[LAK on r2SCAN geometries] amorphous Ga-Zn oxide (Ga:Zn = 5:1), Ga atom (bonded to 5 O at 1.86 to 2.04 Å), defect-free, quenched sample 3 (remark: such values missed their lab check; a learned potential made the glass): nuclear quadrupole coupling constant C_Q of ⁷¹Ga = 18.4 MHz
[LAK on r2SCAN geometries] amorphous indium gallium oxide with an atomic In:Ga ratio of 1:5, Ga atom (bonded to 5 O; 3.46 Å from the defect) at an O vacancy holding one H (charge +1; as H on metal; the missing O was bonded to 1 In and 2 Ga; nearest metals Ga at 1.7 Å, Ga at 1.8 Å, In at 2.6 Å, Ga at 3.3 Å and In at 3.7 Å) (remark: such values missed their lab check; a learned potential made the glass): nuclear quadrupole coupling constant C_Q of ⁷¹Ga = -17.3 MHz